DFT results

Experiment gives Na2TiO3 (phase not stated) a density of 3.19 g/cm³. HSE06 predicts that monoclinic Na₂TiO₃ (space group No. 12) has a calculated minimum direct band gap of 4.82 eV and a D_calc of 3.53 g/cm3. HSE06 predicts that cubic ordered Cs₀.₅K₀.₅I (space group No. 225) has a calculated minimum direct band gap of 4.82 eV. HSE06 predicts that AlTeI (space group P21/c) has a calculated minimum direct band gap of 3.17 eV. HSE06 predicts that tetragonal Li₂FeGaTe₄ (space group No. 115) has a calculated minimum direct band gap of 1.47 eV. r2SCAN+rVV10 gives rhombohedral NaTl₂F₃ (space group No. 160) a calculated minimum direct band gap of 3.78 eV. HSE06 gives tetragonal PbBI₅ (space group No. 82) a calculated minimum direct band gap of 2.59 eV. r2SCAN+rVV10 gives monoclinic Cs₃BP₂ (space group No. 14) (no spin) a calculated minimum direct band gap of 2.12 eV. HSE06 gives orthorhombic Li₃AgS₂ (space group No. 72) a calculated minimum direct band gap of 3.13 eV.